Simulation summary

reaction of adsorbed MoO2I2 with adsorbed BH2 to form adsorbed MoO2I and BH2I on Mo(111) by rev-vdW-DF2 (remark: this method puts whole depositions too far uphill; a bond is so stretched that an adsorbate may be little more than its pieces; a pose with a barely broken bond is lower) → reaction energy for separately adsorbed reactants and products 3.68 eV
reaction Zr(CH3)2Cp2* → Zr(CH3)2(Cp)* + (Cp)* on Si-terminated ZrSi2(021) (axes c < a < b) by optB88-vdW//rev-vdW-DF2 (remark: this method puts whole depositions too far uphill) → reaction energy for separately adsorbed reactants and products -0.22 eV
amorphous SiO2 surface with 4.1 OH groups per square nanometer, reaction O-H* + O-Si(OH)3* → (O)2Si(OH)2* + H2O (condensation; following O-H* + SiCl4 → O-SiCl3* + HCl and then O-SiCl3* + H2O → O-SiCl2(OH)* + HCl and then O-SiCl2(OH)* + H2O → O-SiCl(OH)2* + HCl and then O-SiCl(OH)2* + H2O → O-Si(OH)3* + HCl; the grafted Si is bonded to one O of the surface), 1.45 nm² cell by r2SCAN+rVV10 (remark: not checked against measurements; one patch of a glass that a learned potential made) → ΔE_rxn (to separated products) 0.82 eV, best-site reaction energy to the separated products 0.60 eV, reaction energy with the products still adsorbed 0.27 eV, energy of desorption of the volatile reaction product 0.54 eV
dissociation of adsorbed C2H5 into adsorbed C2H4 and H on the Al/Ru-terminated RuAl(110) surface by optB88-vdW//rev-vdW-DF2 (remark: not checked against measurements) → reaction energy for separately adsorbed reactants and products -0.45 eV
F-Ge(111) surface with each top Ge atom singly terminated, etch step (*Ge)3GeF + H(g) → (*Ge)2GeHF + *Ge• (H• breaking the Ge-Ge back bond), 1.25 nm² cell by RPBE//r2SCAN+rVV10 (remark: not checked against measurements; a structure isn't fully relaxed) → relative energy of the product (separated reactants = 0) -0.97 eV
glassy TiO2, reaction Ti-O + HCl → Ti-Cl + H-O of one molecule with one Ti-O bond, at one 1.92 Å bond picked for a low transition state, with the attacked Ti bonded to 5 O, and the leaving O to 3 Ti at angles of 101° and 131° to the bond by rev-vdW-DF2 on r2SCAN+rVV10 geometries (remark: the same calculation in r2SCAN+rVV10 missed its lab check on reaction energies; a learned potential made the glass; other bonds change too; the search is unsure in glasses with a metal; the attacked bond doesn't fully break) → ΔE_rxn (vs. free molecule + empty glass, negative = favourable) 0.16 eV
elementary step CH3CH(CH2)OH* + * → CH3C(CH2)OH* + H* on Pt(111) by rev-vdW-DF2 (remark: not checked against measurements) → reaction energy for separately adsorbed reactants and products -0.37 eV
the reaction cyclo[C(O)CCH2CHCHCHCHCH]* + O* → cyclo[C(O)CCH2CHCHCCHCH]* + OH* on Rh(100) by optB88-vdW//rev-vdW-DF2 (remark: not checked against measurements) → reaction energy for separately adsorbed reactants and products -0.23 eV
HfF4 surface with (100) orientation, ligand transfer F* + HCOOH → HCOO* + HF, which hands HCOO to a top Hf atom (originally bonded to 6 F), 1.52 nm² cell by r2SCAN+rVV10 (remark: not checked against measurements; the product has a lower form) → reaction energy ΔE = E(separated products) − E(separated reactants) 0.01 eV, energy to desorb the gaseous product 1.21 eV
unpassivated InAs(110) surface, etch step (*AsH)(*Cl)InCl2 → the surface without it + InCl3(g) (InCl3 leaving; once the site has reacted with 3 HCl), 1.57 nm² cell by HSE06-D3(BJ)//r2SCAN+rVV10 (remark: not checked against measurements) → E_rxn to the isolated products 2.05 eV, energy to desorb the gaseous product 2.05 eV
the reaction Ni(CH3N(CH2)CH2CH2N(CH3)CH3)Cl2* → NiCl2* + CH3N(CH2)CH2CH2N(CH3)CH3* on Al-terminated Ni2Al3(10-11) by RPBE//rev-vdW-DF2 (remark: this method puts whole depositions too far uphill) → reaction energy for separately adsorbed reactants and products -0.65 eV
the reaction SiH2I2* → SiH2I* + I* on Si-terminated PtSi(011) (axes b < a < c) precovered with 4.4 PF3 per nm², 1.58 nm² cell by rev-vdW-DF2 (remark: not checked against measurements; the layer rearranges into a lower form than its reference; an adsorbed state may be short-lived; the surface itself rearranges; the layer rearranges into a higher form than its reference, and a lower one may exist; the layer has a lower arrangement that the search missed; the search may have missed a lower arrangement of the layer) → reaction energy for separately adsorbed reactants and products -0.57 eV